Simulation summary

We ran DFT (PBEsol) on AgGaSTe [Ima2] (at a pressure of 4.5 GPa) (remark: doubtful: two programs disagree under PBEsol) and found that its volume is 20.8 Å³/atom. When GdCuSi [P4/nmm] is calculated with BEEF-vdW, the volume is 19.0 Å³/atom. We ran PBEsol+D3(BJ)-ATM on CaOF [C2/m] and found that its volume is 12.6 Å³/atom. When IrCu<sub>2</sub>Al<sub>4</sub> [Cmmm] (at a pressure of 1.5 GPa) is calculated with HSE06 hybrid DFT, the volume is 14.3 Å³/atom.